According to hybrid DFT (HSE06), a vacancy on the C sublattice paired with a vanadium substitutional on Si in 4H-SiC (P6_3mc, #186) (4H polytype, charge +1, spin 1, on the hexagonal site of C and the hexagonal site of Si, about C3v symmetry, nucleus: Si with 4 C at 1.88 to 1.91 Å, 5.23 Å from the atom with the most spin, mean of 6 alike) has a spin-up minus spin-down electron count in the atom's Voronoi cell of 0.004 electrons, a p contribution to the site's PAW-sphere spin magnetisation of 0.002 electrons and an integrated d spin density inside the atomic PAW sphere of 0.001 electrons.
At the PBEsol on HSE06 geometries level, In on Hf's site next to N on O's site in monoclinic HfO2 (P21/c) (charge +1, spin 1/2, on the O site with 3 Hf at a mean 2.08 Å, about C1 symmetry, nucleus: Hf with 6 O at 2.05 to 2.24 Å and 1 N at 2.25 Å, 2.25 Å from the atom with the most spin) shows a spin-up minus spin-down electron count in the atom's Voronoi cell of -0.003 electrons.